[PBEsol+DMFT] Fe3Ni8 (C2/m): computed VBM–CBM gap = 0.00 eV
[DFT (LDA)] hexagonal MoRu2(0001) slab (P63/mmc), 19.6 Å thin film: electronic density of states near the Fermi level (within about 0.2 eV) = 1.007 states/eV per atom
[DFT-PBEsol] monoclinic Au6Cu5In(0 0 1) slab (P2/m), 19.9 Å thin film: computed VBM–CBM gap = 0.00 eV
[DFT-r2SCAN] monoclinic Ru3Pt2Ag(0 1 0) slab (Cm), 5.4 Å thin film: electronic density of states near the Fermi level (within about 0.2 eV) = 1.045 states/eV per atom
[DFT-r2SCAN] BaAu3Si (C2/m), neutral Si-on-Au antisite (8-fold site), 30-atom cell: maximum host-atom displacement = 0.312 Å
[DFT-r2SCAN] rhombohedral Mg2IrInO6 (R3), Ru incorporated on the Ir sublattice (Ru_Ir), site fraction 1/4 (remark: not the ground state; doubtful): total spin moment per cell = 9 μ_B, maximum local spin moment = 1.771 μ_B
[DFT-PBEsol] tetragonal Nb2Co2In(1 0 1) slab (P4/mbm), 8.4 Å thin film: computed VBM–CBM gap = 0.00 eV
[PET-OMat-S (machine-learned potential)] rhombohedral dicalcium nitride hydride (R-3m): ΔH_f = -0.83 eV per atom
[DFT-r2SCAN] Zr2Ti3C4N (Immm): theoretical density = 5.734 g/cm3, average nearest-neighbour interatomic distance = 2.212 Å, unit cell dimension a = 3.163 Å, lattice constant b = 4.502 Å, cell length c = 15.78 Å, mean nearest-neighbour (NN) distance of titanium for a coordination number of 6 = 2.229 Å
[MACE-MPA-0 (machine-learned potential)] monoclinic Pb3ZrTiSnO9 (Cm): ΔH_f = -2.20 eV per atom
[DFT-r2SCAN] Bi4Se4ICl3 (Pm): theoretical density = 6.050 g/cm3, average nearest-neighbour interatomic distance = 2.827 Å, unit cell dimension a = 7.851 Å, lattice constant b = 4.093 Å, cell length c = 11.84 Å, β (conventional cell) = 91.97 °
[DFT-HSE06] trigonal Cd2Hg2Se3Te (P3m1): computed largest energy gap near the Fermi level = 0.285 eV, computed energy gap between occupied and unoccupied states = 0.285 eV
[optB88-vdW] monoclinic CuAgBiF8 (Cm): electronic density of states near the Fermi level (within about 0.4 eV) = 0.453 states/eV per atom, maximum local spin moment = 0.000 μ_B
[DFT-HSE06] tetragonal Co2PtNi2(1 1 0) slab (I4/mmm), 7.3 Å thin film (remark: doubtful: the run may have ended in a false, metastable or unconverged electronic or spin state): electronic density of states near the Fermi level (within about 0.2 eV) = 0.217 states/eV per atom, spin polarization P close to the Fermi level = 13.70 %, maximum local spin moment = 2.295 μ_B
[DFT-r2SCAN] orthorhombic Ca2Rh3CuSb4 (C222): unit cell dimension a = 6.387 Å, lattice constant b = 6.392 Å, cell length c = 10.49 Å
[DFT-r2SCAN] trigonal Mg3IrCu2 (P-3m1), Fe incorporated on the Cu sublattice (Fe_Cu) (site 3 of 3), site fraction 1/12: substitution energy E_sub = 0.89 eV
[DFT-PBEsol] tetragonal GaAlSb2 (I-42d), Ti incorporated on the Al sublattice (Ti_Al), site fraction 1/10: substitution energy E_sub = 1.22 eV
[DFT-HSE06] tetragonal Sr3AlO4F (I4/mcm), Ge incorporated on the Al sublattice (Ge_Al), site fraction 1/4: computed largest energy gap near the Fermi level = 3.960 eV, computed energy gap between occupied and unoccupied states = 0.944 eV, total spin moment per cell = 1 μ_B, maximum local spin moment = 0.190 μ_B
[B3LYP] trigonal RbIrPoO6 (P312), neutral interstitial Li atom (Li_i), cell size N_atoms = 27: total spin moment per cell = 5 μ_B, maximum local spin moment = 0.939 μ_B
[DFT-r2SCAN] WPt3 (P63/mmc): electronic density of states near the Fermi level (within about 0.2 eV) = 0.555 states/eV per atom
[DFT-PBEsol] Co2PdNi2, (10-11) film, approximately 9 Å thick, indexed in the unit cell of the ordered structure: unit cell dimension a = 2.539 Å, lattice constant b = 20.45 Å, average nearest-neighbour interatomic distance = 2.411 Å, height difference Δz between the highest and lowest atoms = 7.788 Å
[DFT-r2SCAN] Ti3Rh6SnGe2 (Immm): computed VBM–CBM gap = 0.00 eV
[DFT-HSE06] orthorhombic Hf4TiW (Amm2): mean atomic volume = 20.6 Å^3/atom
[DFT (LDA)] triclinic Sc7BiTe2Se2 (P1), pair in the middle configuration: electronic density of states near the Fermi level (within about 0.4 eV) = 0.937 states/eV per atom